Calculated properties

crystal, theory, ΔE_g (Stark) [meV], V_G [V], capacitance equivalent thickness [nm]
H|Ge1Si1|Cl at −3% strain with 3.3×10¹² electrons per cm², "VASP (PBE, rigid bands)", 44, 1.69, 1.82